First-principles data

Calculations on the band of the N-H stretch of weakly hydrogen-bonded NH bonded to two Si (2 modes per cell) at the reacting site before the step Mo(CO)6 → Mo(CO)5* + CO on β-Si3N4(0001) functionalized with NH2 at 6.0/nm² and NH at 6.0/nm² (1.5 nm² cell) with r2SCAN+rVV10 yield a mean length of the stretching bonds of 1.021 Å, a Cartesian force constant between the bond's two atoms (along the bond) of 38.1 eV/Å² and a hydrogen-bond length from H to N of 2.24 Å. With rev-vdW-DF2, we obtain for the band of the Si-O stretch of OH bonded to Si (mixed with the motion of the slab's own bonds; bend of OH bonded to Si; one mode per cell) at the reacting site before the step O-HfCl3* + N2H4 → O-HfCl2(NHNH2)* + HCl (earlier: HfCl4 binds at O-H and loses Cl as HCl) on α-cristobalite SiO2(101) surface with 4.9 single silanol groups per nm² (1.6 nm² cell) a mean length of the stretching bonds of 1.633 Å. With r2SCAN+rVV10, we obtain for the band of the Ge-H stretch of GeH bonded to Ge and two Si (one mode per cell) at the reacting site before the step GeH3* → GeH* + H2(g) (at two bonded surface atoms (Ge-GeH3 and Ge-H)) on otherwise H-covered Si(110) (1.3 nm² cell) a mean length of the stretching bonds of 1.542 Å and a Cartesian force constant between the bond's two atoms (along the bond) of 14.8 eV/Å². With rev-vdW-DF2, we obtain for the band of the Hf-O stretch of OH bonded to Hf (mixed with the torsion of OH bonded to Hf; one mode per cell) at the reacting site before the step OH* + EtSH → SEt* + H2O on hydroxylated monoclinic HfO2(-111), with 2.3 terminal OH and 2.3 bridging OH per nm² (1.3 nm² cell) a mean length of the stretching bonds of 2.050 Å.